Task: estimate the DFT (r2SCAN) result for Ti8C2N3 in C2/m.
Answer: Bader volume averaged over Ti sites 11.5 Å^3, Bader volume averaged over C sites 13.6 Å^3 and Bader volume averaged over N sites 11.6 Å^3

Q: What does DFT (r2SCAN) give for Ag2 Ba4 Zn1 in I4/mmm?
A: The ε_2^inter(3 eV) is 7.0 and the ε_2^inter(5 eV) is 3.1.

Task: estimate the DFT (r2SCAN) result for As1 Ho1 Pt1 in P63/mmc.
Answer: ρλ figure of merit along the worst transport axis 45.9 ×10⁻¹⁶ Ω m²

Task: estimate the DFT (r2SCAN) result for Cd1 Mg1 S2 in P-4m2.
Answer: enthalpy of formation -1.23 eV/atom

Q: What does r2SCAN+rVV10 give for Rb2TcBr5Cl in I4mm?
A: The magnitude of C_Q(Tc) is 4.91 MHz, the max. NQR freq. (Tc) is 0.819 MHz, the EFG V_zz (Cl) is 14.1 ×10²¹ V/m², the EFG asymmetry (Cl) is 0.00, the magnitude of C_Q(Cl) is 27.8 MHz and the max. NQR freq. (Cl) is 13.9 MHz.

Task: estimate the DFT (r2SCAN) result for Dy5 Ho3 N8 in R-3m.
Answer: nearest-neighbour Ho–N distance 2.43 angstrom and nearest-neighbour Dy–N distance 2.44 angstrom

Task: estimate the r2SCAN+rVV10 result for Cs2 Hg1 Se4 Tl2 in P-1.
Answer: energy above hull (E_hull) 45 meV atom⁻¹, atomisation energy per atom 2.71 eV/atom, D_calc 6.34 g/cm³ and energy of formation including the spin-orbit interaction -0.718 eV/atom

Task: estimate the DFT (r2SCAN) result for Pm2O3 in C2/m.
Answer: avg. Bader charge (Pm) 2.15 e and avg. Bader charge (O) -1.43 e

Q: What does r2SCAN+rVV10 give for K3 Pa1 S8 Y3 in R-3m?
A: The nearest-neighbour Pa–S distance is 2.74 angstrom, the nearest-neighbour Y–S distance is 2.75 angstrom and the nearest-neighbour K–S distance is 3.19 angstrom.

Task: estimate the DFT (r2SCAN) result for Mn3 Ta2 Ti1 in P4/mmm.
Answer: unscreened Drude plasma energy 4.90 eV, unscreened plasma energy (minimum over polarisation directions) 4.70 eV, lowest plasmon energy ħω_pl 21.77 eV, α_s (opaque sample) 44 %, visible transmittance T_vis at a film thickness of 10 nm 12 % and width of the hyperbolic frequency range 0.00 eV

Task: estimate the DFT (r2SCAN) result for Bi1 O8 Pa2 Pm1 in Pmmm.
Answer: splitting of the top two valence bands 1.24 eV

Task: estimate the DFT (r2SCAN) result for Cu2 Zn1 in Cmcm.
Answer: width of the hyperbolic frequency range 0.00 eV and interband ε_2 averaged over 800–2500 nm 20

Q: What does DFT (r2SCAN) give for Ca4 In16 Ni3 in P4/mmm?
A: The incompressibility is 58 GPa.

Q: What does r2SCAN + spin-orbit coupling give for N4 S1 Sr8 in F-43m?
A: The spin-orbit-induced spin splitting in the valence band is 0.00 meV and the energy separation of the spin-split conduction bands is 0.00 meV.

Task: estimate the r2SCAN+U result for Cd1 O12 Pu4 in C2/m.
Answer: average volume per atom 16.3 A^3/atom

Q: What does DFT (r2SCAN) give for La4 N2 O3 in C2/m?
A: The EFG V_zz (N) is -1.26 ×10²¹ V/m², the EFG asymmetry (N) is 0.96, the magnitude of C_Q(N) is 0.621 MHz and the max. NQR freq. (N) is 0.615 MHz.

Task: estimate the r2SCAN+U result for Sr2CrAmO6 in P21/c.
Answer: EFG V_zz (Sr) -4.47 ×10²¹ V/m², EFG asymmetry (Sr) 0.56, magnitude of C_Q(Sr) 33.0 MHz, max. NQR freq. (Sr) 5.35 MHz, EFG V_zz (Cr) -0.58 ×10²¹ V/m² and EFG asymmetry (Cr) 0.49

Q: What does r2SCAN+rVV10 give for La8 S1 Si3 Te4 in R-3m?
A: The small-sphere absorption in water over the 400–700 nm range is 13 μm²/μm³ and the small-sphere absorption in water over the 700–1350 nm range is 7.0 μm²/μm³.

Task: estimate the DFT (r2SCAN) result for Ir3 La2 Ru1 Sb4 in P-4m2.
Answer: position of the reflectivity dip 720 nm and R_min at the reflectivity dip 45 %

Q: What does r2SCAN+rVV10 give for Os-189 Mossbauer data on Cl6 Cs1 Li1 Os1 in P312?
A: The δ(Os) relative to the ¹⁸⁹Ir source is 1.00 mm/s.

Task: estimate the DFT (r2SCAN) result for Ca1 Co2 Ga5 in Immm.
Answer: partial DOS of Ca 3d states at E_F per eV and Ca atom 0.27, partial DOS of Co 3d states at E_F per eV and Co atom 1.15, partial DOS of Ga 4s states at E_F per eV and Ga atom 0.034 and partial DOS of Ga 4p states at E_F per eV and Ga atom 0.32

Task: estimate the r2SCAN+U result for Fe1 O4 Sn1 Zn1 in P4122.
Answer: avg. Bader charge (Zn) 1.35 e, avg. Bader charge (Fe) 1.44 e, avg. Bader charge (Sn) 2.53 e and avg. Bader charge (O) -1.33 e

Q: What does DFT (r2SCAN) give for Ag1 Al7 in Fmmm?
A: The Bader volume averaged over Ag sites is 21.5 Å^3 and the Bader volume averaged over Al sites is 15.5 Å^3.

Q: What does DFT (r2SCAN) give for Pt1 Y2 Zn3 in Pmm2?
A: The ε_2^inter(0.5 eV) is 109, the ε_2^inter(0.75 eV) is 69, the ε_2^inter(1 eV) is 40, the ε_2^inter(1.25 eV) is 26, the ε_2^inter(1.5 eV) is 19 and the ε_2^inter(2 eV) is 13.

Q: What does DFT (r2SCAN) give for Ni2 Sc1 Y1 in P4/mmm?
A: The number of 4d electrons per yttrium atom in filled states is 2.3, the centroid of the occupied Y 4d PDOS (E_F = 0) is -2.23 eV, the number of 3d electrons per scandium atom in filled states is 1.9, the centroid of the occupied Sc 3d PDOS (E_F = 0) is -2.14 eV, the number of 3d electrons per nickel atom in filled states is 8.9 and the centroid of the occupied Ni 3d PDOS (E_F = 0) is -1.94 eV.

Task: estimate the r2SCAN+U result for Ag1 Ce1 O12 P4 in P21/c.
Answer: energy separation to the next valence band of the same spin 0.00 eV and energy separation between the spin-up and spin-down valence-band maxima 1.72 eV

Q: What does DFT (r2SCAN) give for Ca1 H9 K3 Mg2 in P-3m1?
A: The nearest-neighbour Mg–H distance is 1.95 angstrom, the nearest-neighbour Ca–H distance is 2.21 angstrom and the nearest-neighbour K–H distance is 2.86 angstrom.

Task: estimate the DFT (r2SCAN) result for La2 Rh12 Sb7 in P-3.
Answer: average volume per atom 18.7 A^3/atom

Q: What does DFT (r2SCAN) give for MnAl2 in Cmmm?
A: The ρλ figure of merit along the worst transport axis is 38.7 ×10⁻¹⁶ Ω m².

Task: estimate the DFT (r2SCAN) result for Ir1 V1 in Cmmm.
Answer: maximum integrated spin magnetization within an atomic sphere 0.57 μ_B

Task: estimate the r2SCAN+rVV10 result for CaMnSb2 in P4/nmm.
Answer: density of electronic states at ε_F 0.15 per eV per atom

Task: estimate the r2SCAN+rVV10 result for KAl2(PO4)2(OH)·4H2O in Pba2.
Answer: Bader volume averaged over K sites 19.3 Å^3, Bader volume averaged over Al sites 3.2 Å^3, Bader volume averaged over H sites 1.7 Å^3, Bader volume averaged over P sites 2.7 Å^3 and Bader volume averaged over O sites 15.0 Å^3